DFT results

r²SCAN predicts that a Ga atom (bonded to 4 O; 2.62 Å from the defect) at interstitial H (charge -1; as H on metal; nearest metals In at 2.0 Å, In at 2.0 Å, Ga at 2.6 Å, Zn at 3.2 Å and In at 3.3 Å) in amorphous multicomponent oxide with In, Ga and Zn cations in a mole ratio of 2:3:1 (remark: not checked against measurements; a learned potential made the glass; usually not the lowest form at this charge; without the cell's charged background, about 0.2 eV higher per unit of positive charge; with the core hole its sign may differ) has an initial-state Ga 1s binding energy relative to the average for gallium in the defect-free film of -0.12 eV and a Ga 1s binding energy shift in the initial-state approximation, relative to the same atom without the defect of 0.01 eV.
r²SCAN predicts that a Ga atom (bonded to 4 O; 3.66 Å from the defect) at an O vacancy holding one H (charge +1; as H on metal; the missing O was bonded to 1 In and 2 Ga; nearest metals Ga at 1.8 Å, In at 2.3 Å, Ga at 3.0 Å, Ga at 3.6 Å and Ga at 3.7 Å) in amorphous InGaO_x (In/Ga = 1/5) (remark: not checked against measurements; a learned potential made the glass; includes a lasting rearrangement of the glass; without the cell's charged background, about 0.2 eV higher per unit of positive charge; with the core hole its sign may differ) has an initial-state Ga 1s binding energy relative to the average for gallium in the defect-free film of -0.16 eV and a Ga 1s binding energy shift in the initial-state approximation, relative to the same atom without the defect of 0.04 eV.
r²SCAN gives a Ga atom (bonded to 5 O; 3.64 Å from the defect) at an O vacancy holding one H (charge +1; as H on metal; the missing O was bonded to 3 Ga; nearest metals Ga at 1.9 Å, Ga at 1.9 Å, Ga at 2.6 Å, In at 3.2 Å and Ga at 3.3 Å) in amorphous InGaO_x (In/Ga = 1/2) (remark: not checked against measurements; a learned potential made the glass; without the cell's charged background, about 0.2 eV higher per unit of positive charge; with the core hole its sign may differ) an initial-state Ga 1s binding energy relative to the average for gallium in the defect-free film of 0.15 eV and a Ga 1s binding energy shift in the initial-state approximation, relative to the same atom without the defect of -0.11 eV.
r²SCAN predicts that a Ga atom (bonded to 4 O; 3.41 Å from the defect) at an O vacancy holding one H (charge +1; as H on metal; the missing O was bonded to 2 Ga and 1 Zn; nearest metals Ga at 1.8 Å, Zn at 2.1 Å, Ga at 2.7 Å, Ga at 3.6 Å and Ga at 3.6 Å) in amorphous GaZnO_x (Ga/Zn = 2/1) (remark: not checked against measurements; a learned potential made the glass; without the cell's charged background, about 0.2 eV higher per unit of positive charge; with the core hole its sign may differ) has an initial-state Ga 1s binding energy relative to the average for gallium in the defect-free film of 0.56 eV and a Ga 1s binding energy shift in the initial-state approximation, relative to the same atom without the defect of 0.18 eV.
r²SCAN predicts that a Ga atom (bonded to 5 O; to 6 O without the defect; 2.29 Å from the defect) at an O vacancy with one H 2.6 Å away (charge -1; as H on metal; the missing O was bonded to 4 Ga; the metals nearest to the vacant site are Ga at 1.5 Å, Ga at 1.8 Å, Ga at 2.3 Å, Ga at 2.3 Å and Ga at 3.3 Å) in amorphous Ga2O3 (a-Ga2O3) (remark: not checked against measurements; a learned potential made the glass; metals trap two of the electrons; without the cell's charged background, about 0.2 eV higher per unit of positive charge; with the core hole its sign may differ) has an initial-state Ga 1s binding energy relative to the average for gallium in the defect-free film of -0.25 eV and a Ga 1s binding energy shift in the initial-state approximation, relative to the same atom without the defect of 0.26 eV.
r²SCAN predicts that a Ga atom (bonded to 4 O; 3.33 Å from the defect) at an O vacancy holding one H (charge -1; as H on metal; the missing O was bonded to 3 In and 1 Ga; nearest metals In at 1.6 Å, Ga at 1.7 Å, In at 2.4 Å, In at 2.4 Å and Ga at 3.6 Å) in amorphous InGaO_x (In/Ga = 1/1) (remark: not checked against measurements; a learned potential made the glass; metals trap two of the electrons, and in HSE06 such forms are almost never as stable as charge +1; without the cell's charged background, about 0.2 eV higher per unit of positive charge; with the core hole its sign may differ) has an initial-state Ga 1s binding energy relative to the average for gallium in the defect-free film of -0.13 eV and a Ga 1s binding energy shift in the initial-state approximation, relative to the same atom without the defect of -0.12 eV.
r²SCAN gives a Ga atom (bonded to 6 O; 3.69 Å from the defect) at interstitial H (charge -1; as a hydroxyl; nearest metals Ga at 2.4 Å, Ga at 2.5 Å, Ga at 2.6 Å, Ga at 3.1 Å and Ga at 3.2 Å) in amorphous Ga-Zn oxide (Ga:Zn = 5:1) (remark: not checked against measurements; a learned potential made the glass; metals trap two of the electrons; includes a lasting rearrangement of the glass; without the cell's charged background, about 0.2 eV higher per unit of positive charge; with the core hole its sign may differ) an initial-state Ga 1s binding energy relative to the average for gallium in the defect-free film of 0.10 eV and a Ga 1s binding energy shift in the initial-state approximation, relative to the same atom without the defect of 0.22 eV.
r²SCAN predicts that a Ga atom (bonded to 5 O; 2.99 Å from the defect) at interstitial H (charge +1; as a hydroxyl; nearest metals In at 2.6 Å, In at 2.6 Å, In at 2.8 Å, Ga at 2.8 Å and Ga at 3.0 Å) in amorphous InGaO_x (In/Ga = 2/1) (remark: not checked against measurements; a learned potential made the glass; without the cell's charged background, about 0.2 eV higher per unit of positive charge; with the core hole its sign may differ) has an initial-state Ga 1s binding energy relative to the average for gallium in the defect-free film of 0.18 eV and a Ga 1s binding energy shift in the initial-state approximation, relative to the same atom without the defect of 0.10 eV.